Computed values

Within vdW-DF2, molybdenum diarsenide (space group C2/m, no. 12) is found to have a mean density of states in a window of roughly ±0.2 eV centred on EF of 0.384 states/eV per atom.
Within HSE06, Ba6AlGaO10 (space group I-42m) is found to have a mean density of states in a window of roughly ±0.4 eV centred on EF of 0.634 states/eV per atom and an enthalpy of mixing ΔH_mix from the I4/mcm end members Ba3AlO5 and Ba3GaO5 of 0.375 meV/atom.
Within HSE06, the zirconium niobium molybdenum nitride ZrNbMoN3 (space group P-3m1, no. 164) is found to have a calculated E_gap of 0.00 eV.
tetragonal strontium acetylide (space group I4/mmm, no. 139) (+1% biaxial strain in the (100) plane, other dimensions held) was studied in LDA, where its E_strained − E_unstrained equals 1.481 meV/atom and its mean in-plane normal stress in the tension-positive convention equals 1.645 GPa.
Cu2BaSi2N (space group Fmmm, no. 69) was studied in HSE06, where its volume equals 16.7 Å3/atom.
Within LDA, intermetallic Ti3MoRh2 (space group P4/mmm, no. 123) is found to have a mean density of states in a window of roughly ±0.2 eV centred on EF of 0.712 states/eV per atom.
Within rSCAN, Al2SiTe (space group I-42d) (+0.75% shear strain between [001] and [100]) is found to have a calculated min. direct gap of 1.266 eV.
Cd3Zn2Te5 (space group I-4m2) was studied in PBEsol, where its Debye characteristic temperature from elastic data equals 180.4 K.